Simulation summary

* 3R-Ta2CS2: DFT (r2SCAN) E_form -1.02 eV per atom
* LiW4Si9P15 (#164): r2SCAN+rVV10 E_form -0.29 eV per atom
* PtSn12Ge11O48 (#65): B3LYP E_form -1.56 eV per atom
* Ta4Rh3 (#191): DFT (r2SCAN) E_form -0.41 eV per atom
* Ba3Hf3O6(BO3)2 (#189): DFT (r2SCAN) E_form -3.43 eV per atom
* chalcopyrite CdSiAs2 (I-42d): DFT (r2SCAN) E_form -0.20 eV per atom [measured: formation enthalpy -74.5 kJ/mol]
* ordered Ta0.5Nb0.5Ru3 (#225): revTPSS E_form -0.15 eV per atom
* MoTeSe (#14): rev-vdW-DF2 E_form -0.44 eV per atom
* YRh3Sn2 (#191): DFT (r2SCAN) E_form -0.64 eV per atom
* Ca3Cu3BiP2 (#63), no spin: r2SCANh E_form -0.86 eV per atom
* Zr4Ru3Ag2 (I4/mmm): DFT (r2SCAN) E_form -0.46 eV per atom
* NbRh4Zn2Ga (P4/mmm): DFT (r2SCAN) E_form -0.66 eV per atom